First-principles data

1. 2H-tungsten disulphide, interstitial K atom: DD-RSH-CAM + a hydrogenic model with r2SCAN's band mass (remark: a lower state may be missing; this method missed its lab check) donor level (0/+) above Ev 1.54 eV, donor level (0/+) below Ec 0.08 eV
2. Mo-S vacancy pair on neighboring sites in free-standing single-layer 2H-MoS2: rev-vdW-DF2 (remark: such values missed their lab check) double acceptor level (2−/−) above Ev 1.97 eV, double acceptor level (2−/−) below Ec -0.25 eV, position of the -1/-2 defect transition level relative to E_vac -4.19 eV
3. α-quartz SiO2 in P3221, interstitial N, net spin 1 μB at charge -2 and 0 μB at charge -3, in a metastable form at charge -3: r²SCAN (remark: one charge is never the lowest (negative U); an unsure charge correction; this method missed its lab check) triple acceptor level (3−/2−) above Ev 5.95 eV, triple acceptor level (3−/2−) below Ec 0.66 eV
4. tellurium-I, interstitial Al atom: HSE (remark: an unsure finite-size correction; a lower state may be missing; spin-orbit coupling matters here, and is left out; this method missed its lab check) donor level (0/+) above Ev 0.45 eV, donor level (0/+) below Ec 0.27 eV
5. free-standing 2H-MoSe2 monolayer with an adsorbed W atom: r2SCAN+rVV10 + spin-orbit coupling (remark: the same atoms are lower as another defect; such values missed their lab check) acceptor level (−/0) above Ev 1.24 eV, acceptor level (−/0) below Ec 0.22 eV, position of the 0/-1 defect transition level relative to E_vac -4.24 eV
6. an extra La atom in fluorosilicate glass (SiOF) with 7% F, mean over cells' lowest sites: PBEsol on r2SCAN geometries (remark: not checked against measurements; the glass is a bond-switching model) transition level (+/3+) above Ev 1.95 eV, donor level (0/+) above Ev 4.88 eV
7. HfZrO4 in Pc, Mn on Hf's site, net spin 3 μB at charge 0 and 4 μB at charge -1: r²SCAN (remark: this method missed its lab check) acceptor level (−/0) above Ev 1.62 eV, acceptor level (−/0) below Ec 2.85 eV
8. α-aluminium oxide, vacant Al site, total magnetization (μB): 2 for q = +1, 3 for q = 0, metastable minimum for q = 0: DD-r2SCAN donor level (0/+) above Ev 1.85 eV, donor level (0/+) below Ec 8.30 eV